| compound | symmetry | system | functional | remark | surface energy [J/m2] |
|---|---|---|---|---|---|
| Al2As3Ga (13-3) | Cc | - | DFT (r2SCAN) | - | 0.82 |
| Co2B | I4/mcm | (001) surface | DFT (r2SCAN) | - | 2.79 |
| In2Na2S6Si (110) | Cc | - | DFT (r2SCAN) | - | 0.36 |
| MnGa4 | Im-3m | (211) surface | DFT (r2SCAN) | - | 1.23 |
| N6TiZr5 (010) | Cmcm | - | DFT (r2SCAN) | - | 2.07 |
| Al8AsCd8Sb7Te8 (13-4) | P1 | - | DFT (r2SCAN) | - | 0.42 |
| Cu6Sn5 (20-1) | C2/c | - | DFT (r2SCAN) | - | 0.83 |
| GaZn3Zr2 (10-14) | R-3m | - | DFT (r2SCAN) | - | 1.73 |
| GaMg2N4Sb (230) | Pmn2_1 | - | r2SCAN+rVV10 | - | 1.65 |
| Al2O5Zn2 (01-12) | R3m | - | DFT (r2SCAN) | may be polar | 1.36 |
| DyMnOs (011) | Cmcm | - | DFT (r2SCAN) | - | 1.85 |
| Bi4Pb5 (111) | C2/m | - | r2SCAN+rVV10 | perhaps lowered by a distortion | 0.47 |
| B2C2Mg (001) | Cmce | - | DFT (r2SCAN) | - | 1.65 |
| AlGaSe3 (010) | Cc | - | DFT (r2SCAN) | - | 0.44 |
| Ag2HgS3SeSn (001) | Cm | - | DFT (r2SCAN) | may be polar | 0.82 |
| BMnPt3 (100) | Pm-3m | - | DFT (r2SCAN) | - | 0.68 |
| Au3GeLa2 (110) | Fmmm | - | DFT (r2SCAN) | - | 0.93 |
| B3Mo5 (114) | I4/mcm | - | DFT (r2SCAN) | - | 3.19 |
| monoclinic CLi2O3 (10-1) | - | - | r2SCAN+rVV10 | - | 0.50 |
| B16Nb15Os (001) | Cmm2 | - | DFT (r2SCAN) | - | 3.23 |
| Hf3InN (021) | Cmcm | - | DFT (r2SCAN) | - | 2.02 |
| Co3SnTi2 (11-20) | P-3m1 | - | DFT (r2SCAN) | - | 2.10 |
| Cu2Hf (11-22) | P6/mmm | - | DFT (r2SCAN) | - | 1.91 |
| InMgPt (111) | Pnma | - | r2SCAN+rVV10 | perhaps lowered by a distortion | 1.13 |
| F6MgRb4 (10-11) | R-3c | - | r2SCAN+rVV10 | - | 0.51 |
| alpha-ThSi2-type LaSi2 | I41/amd | (105) surface | DFT (r2SCAN) | - | 0.75 |
| CoSiY (001) | P4/nmm | - | DFT (r2SCAN) | - | 0.75 |
| Br3CTh2 (20-1) | C2/m | - | r2SCAN+rVV10 | - | 0.16 |
| MnSb2Sc6 (21-30) | P-62m | - | DFT (r2SCAN) | - | 1.14 |
| CuDy3Se7Sn (10-10) | P6_3 | - | r2SCAN+rVV10 | - | 0.66 |
| LuNbSi (001) | P4/nmm | - | DFT (r2SCAN) | - | 1.15 |
| Co4MnTi3 (01-15) | R-3m | - | DFT (r2SCAN) | - | 2.65 |